amorphous SiO2 with a surface F coverage of 4.1 nm⁻², etch step (*O)SiF3 + COF2(g) → *OCOF + SiF4(g) (COF2 breaking the last Si-O back bond; once the site has reacted with 1 HF), at the Si that starts bonded to F at 1.56, F at 1.57, F at 1.57 and O at 1.61 Å, whose 1.61 Å bond breaks, 1.45 nm² cell
functional: transition-state theory on HSE06-D3(BJ)//r2SCAN+rVV10 with a CCSD(T) cluster correction
remark: r2SCAN+rVV10 missed its lab check on barriers; one patch of a glass that a learned potential made; one site of one small amorphous model; the surface is metastable, as it has a lower form
log10 of the forward rate per vacant site (s⁻¹) from the gas at a reactant partial pressure of 1 Torr and 25 °C: -23.7
log10 of the forward rate per vacant site (s⁻¹) from the gas at a reactant partial pressure of 1 Torr and 250 °C: -13.5
log10 of the forward rate per vacant site (s⁻¹) from the gas at a reactant partial pressure of 1 Torr and 600 °C: -7.9
log10(k/s⁻¹) for barrier crossing from the adsorbed state at 25 °C: -15.9
log10(k/s⁻¹) for barrier crossing from the adsorbed state at 250 °C: -4.8

H-terminated Si(110) (one H per surface Si atom), etch step (*Si)(*SiH)2SiH + HBr(g) → (*SiH)2SiHBr + *SiH (HBr breaking the Si-Si back bond), 1.25 nm² cell
functional: transition-state theory on rev-vdW-DF2//r2SCAN+rVV10
remark: r2SCAN+rVV10 missed its lab check on barriers
log10 of the forward rate per vacant site (s⁻¹) from the gas at a reactant partial pressure of 1 Torr and 25 °C: -27.0
log10 of the forward rate per vacant site (s⁻¹) from the gas at a reactant partial pressure of 1 Torr and 250 °C: -14.1
log10 of the forward rate per vacant site (s⁻¹) from the gas at a reactant partial pressure of 1 Torr and 600 °C: -7.1
log10(k/s⁻¹) for barrier crossing from the adsorbed state at 25 °C: -20.2
log10(k/s⁻¹) for barrier crossing from the adsorbed state at 250 °C: -6.4

bare Si0.5Ge0.5(001)-2×1 surface, reaction GeH4(g) → GeH3* + H* (dissociative adsorption) at the two atoms of one dimer (bare Si and bare Si), 2.46 nm² cell
functional: transition-state theory on r2SCAN+rVV10
remark: this method missed its lab check on barriers; one random arrangement of the alloy
log10 of the rate in s⁻¹ per unoccupied site for gas-phase reactant at 1 Torr crossing the barrier at 400 °C: 2.9
log10 of the rate in s⁻¹ per unoccupied site for gas-phase reactant at 1 Torr crossing the barrier at 600 °C: 2.9
log10 of the rate in s⁻¹ per unoccupied site for gas-phase reactant at 1 Torr crossing the barrier at 800 °C: 3.0
log10 of the rate in s⁻¹ per unoccupied site for gas-phase reactant at 1 Torr crossing the barrier at 1000 °C: 3.1
log10(k/s⁻¹) from the adsorbed state at 400 °C: 9.8
log10(k/s⁻¹) from the adsorbed state at 600 °C: 10.3

amorphous Si3N4 with 4.3 F and 4.3 NH per nm², etch step (*N)2SiF2 + H2O(g) → (*N)SiF2(OH) + *NH (H2O breaking the Si-N back bond; once the site has reacted with 1 HF), at a site where one Si atom starts bonded to F at 1.58, F at 1.58, N at 1.73, N at 1.74 Å, 1.16 nm² cell
functional: transition-state theory on RPBE//r2SCAN+rVV10
remark: r2SCAN+rVV10 missed its lab check on barriers; its edge-sharing tetrahedra may be unusually reactive; one patch of a glass that a learned potential made; one site of one small amorphous model; the surface is metastable, as it has a lower form
base-10 logarithm of the forward rate per unoccupied site in s⁻¹, from the gas at 1 Torr, 25 °C: -20.7
base-10 logarithm of the forward rate per unoccupied site in s⁻¹, from the gas at 1 Torr, 250 °C: -11.0
base-10 logarithm of the forward rate per unoccupied site in s⁻¹, from the gas at 1 Torr, 600 °C: -5.7
log10(k/s⁻¹) from the adsorbed state at 25 °C: -12.8

Ge(111), with one H on each top Ge atom, etch step (*Ge)3GeH + H2O(g) → (*Ge)3Ge(OH) + H2(g) (H2O replacing H), 1.25 nm² cell
functional: transition-state theory on HSE06-D3(BJ)//r2SCAN+rVV10 with a ωB97M-V cluster correction
remark: r2SCAN+rVV10 missed its lab check on barriers
log10 of the forward rate per vacant site (s⁻¹) from the gas at a reactant partial pressure of 1 Torr and 25 °C: -27.1
log10 of the forward rate per vacant site (s⁻¹) from the gas at a reactant partial pressure of 1 Torr and 250 °C: -14.3
log10 of the forward rate per vacant site (s⁻¹) from the gas at a reactant partial pressure of 1 Torr and 600 °C: -7.3
log10(k/s⁻¹) for barrier crossing from the adsorbed state at 25 °C: -20.6

hydroxylated anatase TiO2(001), with 4.7 terminal OH per nm², reaction O-Ti(OiPr)3* + O3 → O-Ti(OiPr)2(OCMe2-OOOH)* (oxidant's insertion; following O-H* + Ti(OiPr)4 → O-Ti(OiPr)3* + iPrOH; the grafted Ti is bonded to one O and one OH of the surface), 1.28 nm² cell
functional: transition-state theory on RPBE//r2SCAN+rVV10
remark: not checked against measurements; one determinant describes ozone poorly
log10 of the rate in s⁻¹ per unoccupied site for gas-phase reactant at 1 Torr crossing the barrier at 100 °C: 0.0
log10 of the rate in s⁻¹ per unoccupied site for gas-phase reactant at 1 Torr crossing the barrier at 200 °C: 0.4
log10 of the rate in s⁻¹ per unoccupied site for gas-phase reactant at 1 Torr crossing the barrier at 300 °C: 0.7
log10 of the rate in s⁻¹ per unoccupied site for gas-phase reactant at 1 Torr crossing the barrier at 400 °C: 1.0

4H-SiC(000-1), with one F on each top C atom, etch step F2(g) → F (near the surface, with no covalent bond to it) + F (on its neighbour Si), with the surface's C-Si parted (the first reaction of F2 near the C-Si back bond of (*Si)3CF), 0.98 nm² cell
functional: transition-state theory on HSE06-D3(BJ)//r2SCAN+rVV10
remark: r2SCAN+rVV10 missed its lab check on barriers; another bond may react more easily; on the hexagonally stacked one of this polytype's two terraces
base-10 logarithm of the forward rate per unoccupied site in s⁻¹, from the gas at 1 Torr, 25 °C: -28.4
base-10 logarithm of the forward rate per unoccupied site in s⁻¹, from the gas at 1 Torr, 250 °C: -15.1
base-10 logarithm of the forward rate per unoccupied site in s⁻¹, from the gas at 1 Torr, 600 °C: -7.9

clean (10-10) surface of GaN, reaction AlCl3(g) → AlCl2* + Cl* (dissociative adsorption; AlCl2 goes to the Ga atom and Cl to the N atom) at two bonded surface atoms (bare Ga and bare N), 1.32 nm² cell
functional: transition-state theory on RPBE//r2SCAN+rVV10
remark: r2SCAN+rVV10 missed its lab check on barriers
log10 of the rate in s⁻¹ per unoccupied site for gas-phase reactant at 1 Torr crossing the barrier at 1100 °C: -5.0
log10(k/s⁻¹) from the adsorbed state at 700 °C: -5.7
log10(k/s⁻¹) from the adsorbed state at 900 °C: -2.4
log10(k/s⁻¹) from the adsorbed state at 1100 °C: -0.1